Computed values

HISS gives the (110) surface of TaAuAg (space group P4/nmm) (6.0 Å film) (remark: doubtful) a WF of 4.5 eV.